| compound | space group | method | result |
|---|---|---|---|
| Ti$_5$Mn$_4$Al | P4/mmm, no. 123 | DFT-PBEsol | density 6.04 g/cm³; energy above competing phases 4 meV/atom; states at Fermi level 0.78 per eV per atom |
| FeCu | P4/mmm | DFT-r2SCAN | magnetisation μ0M in r2SCAN 1.44 T |
| Mg$_6$As | C2/m, no. 12 | DFT-r2SCAN | net moment 0.00 μB/atom |
| half-Heusler LiMgAs(331) | - | DFT-r2SCAN | surface energy 0.73 J/m2 |